Q: What does transition-state theory on optB88-vdW//r²SCAN+rVV10 give for the reaction [C5H7N2]* + Ru(tmm)(CO)3 → [C5H7N2]Ru(tmm)(CO)2* + CO (Ru(tmm)(CO)3 = tricarbonyl(trimethylenemethane)ruthenium) at a full inhibitor layer of 1,3-dimethylimidazol-2-ylidene (bound by IMe → C5H7N2* + ½ H2; 3.4 per nm²) on bare TiN(100) (1.78 nm² cell, gas at 10 Pa) (remark: not checked against measurements; from a constrained structure, not a true saddle; its electronic state is in doubt; with estimated vibrations)?
A: The log10(k/s⁻¹) from the adsorbed state at 250 °C is -27.6.

Task: estimate the transition-state theory on rev-vdW-DF2//r²SCAN+rVV10 result for dimethylbis(methylcyclopentadienyl)hafnium adsorbed on a full inhibitor layer of (dimethylamino)trimethylsilane (bound by SiMe3(NMe2) → SiC5H14N* + ½ H2; 2.0 per nm²), less one molecule per cell, on bare W(110) (1.48 nm² cell) (remark: not checked against measurements; with estimated vibrations).
Answer: Arrhenius desorption activation energy of the intact molecule at 250 °C 1.81 eV, log10 of the rate constant for non-dissociative desorption in s⁻¹ at 150 °C -1.4, log10 of the rate constant for non-dissociative desorption in s⁻¹ at 250 °C 2.7 and log10 of the rate constant for non-dissociative desorption in s⁻¹ at 350 °C 5.5

Q: What does transition-state theory on optB88-vdW//r²SCAN+rVV10 give for the reaction CCTBA → Co2(CO)5(C6H10)* + CO* (CCTBA = dicobalt hexacarbonyl tert-butylacetylene) at a full inhibitor layer of butanethiol (bound by BuSH → C4H9S* + ½ H2; 5.7 per nm²) on bare ruthenium(0001) (A = 1.57 nm², P = 10 Pa) (remark: not checked against measurements; a surface atom is drawn up, over an unknown barrier; from a constrained structure, not a true saddle; the inhibitors move aside, over an unknown barrier; with estimated vibrations)?
A: The Arrhenius activation energy referenced to the adsorbed state at 250 °C is 5.39 eV, the log10(k/s⁻¹) from the adsorbed state at 250 °C is -42.4 and the log10 of the fraction of impinging molecules that react at 250 °C is -53.5.

Q: What does rev-vdW-DF2//r²SCAN+rVV10 give for the reaction C6H15OSi* + H2O → C6H16OSi + OH* at a full inhibitor layer of butyl(dimethylamino)dimethylsilane (bound by SiMe2(nBu)(NMe2) + H* → SiC6H15* + C2H7N; 2.5 per nm²) on amorphous HfO2 with 6.7 OH/nm² (A = 1.19 nm² per cell) (remark: r2SCAN+rVV10 missed its lab check on layers' densities and losses; crowded by its periodic images; one patch of a glass that a learned potential made)?
A: The activation barrier from the adsorbed state is 0.60 eV and the TS energy relative to separated reactants is -0.31 eV.

Q: What does ωB97M-V//r²SCAN+rVV10 give for triisobutylaluminium adsorbed on a full inhibitor layer of (dimethylamino)trimethylsilane (bound by SiMe3(NMe2) + H* → SiC3H9* + C2H7N; 2.8 per nm²) on amorphous SiO2 with 4.1 OH/nm² (A = 1.45 nm² per cell) (remark: not checked against measurements; one patch of a glass that a learned potential made; the slab has a lower form)?
A: The E_ads of the molecule (negative = bound) is -0.83 eV.